Simulation summary

[HSE06@PBE] cubic gallium nitride, (1 1 0) slab, film thickness 20.7 Å: conduction band minimum below the vacuum level = 3.81 eV [lab value: GaN (P63mc): electron affinity = 4.11 eV (n-type)]